DFT results

1. SiO2 on the polar faces of 4H-SiC, Si atom (bonded to 4 C at 1.84 to 1.89 Å; 1.8 Å from the defect's centre; 1.4 Å into the 4H-SiC from the interface at the C face (000-1) of 4H-SiC) at a C dangling bond (backed by three Si) (charge 0; spin moment 1 μB; 0.9 Å into the 4H-SiC from the interface at the C face (000-1) of 4H-SiC) in a stack: PBEsol ΔSCF on HSE06 geometries (remark: atoms' shifts narrowly missed their lab check; one small model of the interface; the frozen core made Si's shifts 12% too large in test molecules) initial-state part of the Si 2p shift (relative to the mean line inside the 4H-SiC without the defect) -0.17 eV, final-state (screening) part of the Si 2p shift (relative to the mean line inside the 4H-SiC without the defect) 0.06 eV
2. gas-phase dissociative ionization e⁻ + SnMe2F → SnMe2⁺ + F + 2 e⁻: PBE0-D3(BJ)//ωB97X-D3(BJ) (remark: not checked against measurements) thermochemical threshold energy at 0 K 11.57 eV
3. aqueous conversion of [NbO(C2H3O2)(OH)3(H2O)]⁻ (distorted octahedral, singlet, ligand bound by 1 carboxyl O) to [NbO(C2H3O2)(OH)3]⁻ (octahedral, singlet, ligand bound by 2 carboxyl O), balanced by liquid water; ligand, in any protonation state: acetate: r2SCAN-D4/SMD//B3LYP-D4 with no outer waters (remark: not checked against measurements) standard Gibbs energy change at 25 °C -1.0 kJ/mol
4. Re on Zr's site in free-standing monolayer 1T-ZrSe2: rev-vdW-DF2 (remark: such values missed their lab check) transition level above valence band (0/-1) 0.37 eV, transition level below conduction band (0/-1) 0.09 eV, transition level relative to the vacuum level (0/-1) -5.39 eV, transition level above valence band (-1/-2) 0.70 eV, transition level below conduction band (-1/-2) -0.24 eV, transition level relative to the vacuum level (-1/-2) -5.07 eV
5. vacant Si site near the interface between a SiO₂ overlayer and Si₀.₇₅Ge₀.₂₅(110) constrained to the in-plane lattice of Si, 4.5 Å into the Si0.75Ge0.25 from interface 2, at a site bonded to 1 Ge + 3 Si, Fermi level at the VBM of Si0.75Ge0.25, against Si: r²SCAN (remark: one site in one model; a nearby site is lower; a lower state of another sort isn't counted; not checked against measurements) formation energy (charge -2) 4.29 eV
6. amorphous Si₃N₄, surface groups: 4.3 NH₂/nm² + 4.3 NH/nm², reaction N-H* + MoCl5 → N-MoCl4* + HCl at a full inhibitor layer of 2,2,6,6-tetramethyl-3,5-heptanedione (enol) (bound by Hthd + NH2* → C11H19O2* + NH3; 1.7 per nm²), less one molecule per cell,, 1.16 nm² cell, gas at 10 Pa: transition-state theory on r2SCAN+rVV10 (remark: not checked against measurements; an unconfirmed saddle; its edge-sharing tetrahedra may be unusually reactive; one patch of a glass that a learned potential made; the adsorbed precursor is ionized, so this holds only at about one per cell; the reference layer relaxed to a lower form; the slab has a lower form; with estimated vibrations) log10 of the net rate per site in s⁻¹, ignoring competing reactions (250 °C) 4.1, log10 of the net rate per site in s⁻¹, ignoring competing reactions (400 °C) 3.8, log10 of the net rate per site in s⁻¹, ignoring competing reactions (550 °C) 3.4
7. bare Rh(111), N atom (bonded to 2 H and N, and to Rh of the surface; one of 2 alike) of intact adsorbed N2H4, coverage 1.01 per nm²: r2SCAN+rVV10 bond length N-H 1.02 Å, bond length N-N 1.47 Å, bond length N-Rh (to the surface) 2.12 Å, height above the adsorbate-free surface's top heavy atom 2.1 Å
8. h-BN, Zn replacing B: HSE (remark: the host's gap may be too narrow; not checked against measurements) transition level above valence band (0/-1) 1.92 eV, transition level below conduction band (0/-1) 3.60 eV
9. amorphous SiO₂ bearing 4.1 OH groups per square nanometer, O atom (in a molecule with no bond to the surface; bonded to S; accepting an H bond from O; one of 2 alike) of intact adsorbed MeSO3H, coverage 0.69 per nm²: r2SCAN+rVV10 (remark: one small patch, and a learned potential made the glass; the surface is metastable, as it has a lower form) bond length O-S 1.44 Å, hydrogen-bond length from H to its acceptor (accepted from O) 1.83 Å, height above the adsorbate-free surface's top heavy atom -0.2 Å
10. bixbyite In2O3 (space group Ia-3), Ta on In's site, in its lowest form at each charge: r²SCAN (remark: not checked against measurements) relaxation volume (charge +2, Fermi level at the valence band top) -1.7 Å³, relaxation volume (charge +2, Fermi level at the conduction band bottom) 9.2 Å³, slope of the formation energy with tensile biaxial strain in the (001) plane (charge +2, Fermi level at the valence band top, minimum over orientations) 12 meV/%, slope of the formation energy with tensile biaxial strain in the (001) plane (charge +2, Fermi level at the valence band top, maximum over orientations) 25 meV/%, slope of the formation energy with tensile strain under uniaxial stress along [110] (charge +2, Fermi level at the valence band top, minimum over orientations) 5 meV/%, slope of the formation energy with tensile strain under uniaxial stress along [110] (charge +2, Fermi level at the valence band top, maximum over orientations) 8 meV/%
11. dissociative electron attachment to gas-phase SnFCl yielding Cl⁻ and SnF: CCSD(T)//ωB97X-D3(BJ) (remark: not checked against measurements) thermochemical threshold energy at 0 K 0.50 eV
12. the aqueous oxidation of the Si-Si bond of SiH2(OH)-Si(GeH3)3 (a cluster model of SiGe) by HO2⁻, 3 further explicit waters, etchant at 1 mol/L, multistep oxidation: PBE0-D3(BJ)/SMD//B3LYP-D4 (remark: this method missed its lab check) Gibbs energy of the reactant complex relative to the separated reactants (25 °C) -14.6 kJ/mol, Gibbs energy of the first transition state relative to the separated reactants (Si-O forms, 25 °C) 23.0 kJ/mol, Gibbs energy of the intermediate relative to the separated reactants (adduct, 25 °C) 1.8 kJ/mol, Gibbs energy of the second transition state relative to the separated reactants (Si-O forms, Si-Si breaks, O-O breaks and H transfer, 25 °C) 5.0 kJ/mol, Gibbs energy of the product complex relative to the separated reactants (25 °C) -490.9 kJ/mol
13. bare copper(111), reaction [C4H9O3P]H* + HfCp(NMe2)3 → [C4H9O3P]Hf(C5H5)(NMe2)2* + HNMe2 (HfCp(NMe2)3 = (cyclopentadienyl)tris(dimethylamido)hafnium) at a full inhibitor layer of butylphosphonic acid (bound by BuPO3H2 → PC4H10O3* + ½ H2; 5.4 per nm²), less one molecule per cell,, 1.48 nm² cell: rev-vdW-DF2//r2SCAN+rVV10 (remark: not checked against measurements; the reference layer relaxed to a lower form) reaction energy (from the separated reactants to the adsorbed products) 1.50 eV
14. a-InGaZnO (In:Ga:Zn = 2:1:1), In atom (with a share of the trapped electrons; neighbours O at 2.18, 2.27, 2.27, 2.30 and 2.37 Å; nearest metal In at 3.07 Å; 2.76 Å from the defect) at interstitial H (charge -1; as a hydroxyl; nearest metals Ga at 2.5 Å, Ga at 2.6 Å, In at 2.8 Å, Ga at 3.1 Å and Ga at 3.1 Å): LAK on r2SCAN geometries (remark: such values missed their lab check, which had only other elements; a learned potential made the glass; it may ionize in a larger cell; metals trap two of the electrons, and in HSE06 such forms are almost never as stable as charge +1; includes a lasting rearrangement of the glass) quadrupole coupling C_Q of ¹¹⁵In -183 MHz, field-gradient asymmetry η 0.20
15. B3 AlAs, Cu at an interstitial site, charge +1: HSE distance from Cu to As (the 4 nearest As) 2.50 Å, stretching force constant between Cu and As (the 4 nearest As) 2.5 eV/Å², distance from Cu to Al (the 6 nearest Al) 2.88 Å, stretching force constant between Cu and Al (the 6 nearest Al) 0.8 eV/Å²
16. an adatom of Ni on free-standing monolayer PdSe2 (pentagonal): HSE (remark: such sites, shapes and spins missed their lab check) Bader charge of the Ni atom (charge 0) 0.65 e, net spin moment (charge -1) 1 μB, distance from the Ni atom to its nearest neighbour, Se (charge -1) 2.23 Å, Bader charge of the Ni atom (charge -1) 0.41 e
17. gaseous Ru(cod)(CO)3⁺, doublet, cation of: tricarbonyl(1,5-cyclooctadiene)ruthenium: ωB97X-D3(BJ) highest Hirshfeld spin population on one carbonyl ligand 0.07
18. an O vacancy in a stack of amorphous Al2O3 between W(110) electrodes with 6.2 more O per nm², 1.3 Å from the electrode's outer plane at interface 1, at a site bonded to 1 Al + 3 W, 8.8×10¹³ per cm²: HSE (remark: one site in one model; unstable Bader basins) number of Bader electrons that the electrode gains from the defect 1.20
19. monoclinic HfO₂(-111) hydroxylated to 2.3 bridged and 2.3 terminal OH groups/nm², surface O atom (bonded to H and 2 Hf, and to Hf of the adsorbate; 0.5 Å below the adsorbate-free surface's top heavy atom) beside reacted HfI4 (split into HfI3 (on Hf and O) and I (on Hf)), coverage 0.76 per nm²: PBEsol ΔSCF on r2SCAN+rVV10 geometries (remark: its lab check passed, but had no case like this; other products may be lower) core-level O 1s binding energy (from the vacuum level of the adsorbate-free surface, calibrated to one measured line) 537.40 eV, core-level O 1s binding-energy shift (relative to the substrate's own line) 2.05 eV
20. a-In-Ga-O (cation ratio In:Ga = 1:5), O atom (neighbours Ga at 1.85 Å (which has 4 O), Ga at 1.92 Å (4 O), Ga at 1.95 Å (4 O); 3.16 Å from the defect) at an O vacancy (charge +1; the missing O was bonded to 1 In and 2 Ga; nearest metals Ga at 1.9 Å, In at 2.2 Å, Ga at 2.4 Å, Ga at 3.4 Å and Ga at 3.7 Å): r²SCAN (remark: not checked against measurements; a learned potential made the glass; this form is never the stable one in HSE06) isotropic ¹⁷O hyperfine coupling -47.5 MHz, principal ¹⁷O hyperfine value (smallest in size) -41.1 MHz, principal ¹⁷O hyperfine value (middle in size) -41.3 MHz, principal ¹⁷O hyperfine value (largest in size) -60.2 MHz
21. gas-phase dissociation As(OEt)3 → As(OEt)2 + OEt: B2GP-PLYP-D3(BJ)//ωB97X-D3(BJ) (remark: not checked against measurements; a structure keeps a stray imaginary mode) bond dissociation energy at 0 K 3.32 eV
22. clean (110) surface of molybdenum, surface Mo atom (bonded to 10 Mo, and to 2 N of the adsorbate; level with the adsorbate-free surface's top heavy atom; one of 2 alike) beside intact adsorbed N2, coverage 0.89 per nm²: r2SCAN+rVV10 shortest bond length Mo-Mo 2.67 Å, longest bond length Mo-Mo 3.27 Å, bond length Mo-N (to the adsorbate) 2.19 Å
23. beta-CSi, Cu replacing Si, in its lowest form at each charge: DD-r2SCAN (remark: the spin is unsure; not checked against measurements) lowest principal value of the elastic dipole (positive if it expands the crystal) (charge -1, Fermi level at the valence band top) 3.0 eV, middle principal value of the elastic dipole (positive if it expands the crystal) (charge -1, Fermi level at the valence band top) 3.0 eV, highest principal value of the elastic dipole (positive if it expands the crystal) (charge -1, Fermi level at the valence band top) 10.8 eV
24. gas-phase dissociative ionization e⁻ + Ir(hfac) → Ir⁺ + hfac + 2 e⁻, hfac: hexafluoroacetylacetonato: ωB97M-V//ωB97X-D3(BJ) (remark: not checked against measurements; includes a large, rough spin-orbit shift; a ground state's spin is unsure) thermochemical threshold energy at 0 K 12.21 eV
25. Si(110) at 1 ML H coverage (one H on every top-layer Si), reaction Si-H* + BCl3 → Si-Cl* + BHCl2, 1.25 nm² cell: HSE06-D3(BJ)//r2SCAN+rVV10 (remark: not checked against measurements) reaction energy (from the separated reactants to the adsorbed products) -0.52 eV, reaction energy (from the separated reactants to the separated products) -0.26 eV, desorption energy of the gaseous product 0.26 eV
26. aqueous reaction of HF with Zr(OH)₃-NH₂ (a model cluster for the oxidised surface of zirconium nitride) that breaks the Zr–N bond, 3 further explicit waters, etchant at 1 mol/L, a path on which the metal first binds the new group: ωB97M-V/SMD//B3LYP-D4 (remark: this method missed its lab check; includes the metal's uptake of water; the metal may hold too few waters) Gibbs energy of the reactant complex relative to the separated reactants (25 °C) -111.8 kJ/mol, Gibbs energy of the first transition state relative to the separated reactants (Zr-F forms, 25 °C) -73.5 kJ/mol, Gibbs energy of the intermediate relative to the separated reactants (with the bond whole and a new group other than water on the metal, 25 °C) -147.4 kJ/mol, Gibbs energy of the second transition state relative to the separated reactants (Zr-N breaks, 25 °C) -97.7 kJ/mol, Gibbs energy of the product complex relative to the separated reactants (25 °C) -136.6 kJ/mol
27. cubic SeZn, Ga replacing Zn: r²SCAN (remark: this charge state isn't settled) distance from the Ga atom to its nearest neighbour, Se (charge 0) 2.56 Å, displacement of the Ga atom from the lattice site (charge 0) 0.11 Å
28. amorphous SiO₂ on the (001) surface of β-Ga₂O₃, Ga atom (bonded to 4 O at 1.82 to 1.86 Å; 4.6 Å into the β-Ga2O3 from the interface) in a stack: PBEsol ΔSCF on HSE06 geometries (remark: atoms' shifts narrowly missed their lab check; one small model of the interface) core-level Ga 2p binding-energy shift (relative to the mean line inside the β-Ga2O3) 0.03 eV, initial-state part of the Ga 2p shift (relative to the mean line inside the β-Ga2O3) 0.05 eV, final-state (screening) part of the Ga 2p shift (relative to the mean line inside the β-Ga2O3) -0.02 eV
29. a-InGaZnO (In:Ga:Zn = 3:1:2), O atom (bonded to 2 In and 2 Zn; 3.76 Å from the defect) at interstitial H (charge +1; as a hydroxyl; nearest metals In at 2.6 Å, In at 2.7 Å, In at 2.7 Å, Zn at 2.9 Å and Ga at 3.0 Å): HSE06 on r2SCAN geometries (remark: such values missed their lab check; a learned potential made the glass; the structure isn't a minimum in HSE06) quadrupole coupling C_Q of ¹⁷O 2.57 MHz
30. non-crystalline InGaZnO₄, In atom (bonded to 5 O; 3.31 Å from the defect) at an O vacancy holding one H (charge -1; as H on metal; the missing O was bonded to 1 Ga and 2 Zn; nearest metals Zn at 1.9 Å, Ga at 2.0 Å, Zn at 2.1 Å, Ga at 2.6 Å and Zn at 2.9 Å): HSE06 on r2SCAN geometries (remark: such values missed their lab check, which had only other elements; a learned potential made the glass; metals trap two of the electrons, and in HSE06 such forms are almost never as stable as charge +1; includes a lasting rearrangement of the glass) quadrupole coupling C_Q of ¹¹⁵In -143 MHz
31. Rh₂Si (space group Pnma), Si vacancy: GGA-PBEsol (remark: the same calculation in r2SCAN missed its lab check on diffusion in compounds) migration barrier (along a) 2.79 eV, activation energy of diffusion, formation plus migration (along a, stoichiometric crystal at 300 °C) 4.51 eV
32. Ga₂La (space group P6/mmm): PBEsol + Boltzmann transport with electron-phonon scattering (remark: the same calculation in r2SCAN missed its lab check on Hall coefficients for a constant mean free path; the lattice has imaginary phonons at 295 K in one or more functionals; the phonons aren't converged) ordinary weak-field Hall coefficient at 295 K (negative if electron-like) (field along a) 5.39 ×10⁻¹⁰ m³/C, ordinary weak-field Hall coefficient at 295 K (negative if electron-like) (field along c) 7.29 ×10⁻¹⁰ m³/C, ordinary weak-field Hall coefficient at 295 K (negative if electron-like) (averaged over directions) 6.02 ×10⁻¹⁰ m³/C, phonon-limited Hall mobility at 295 K (from the means over directions) 11 cm²/(V s)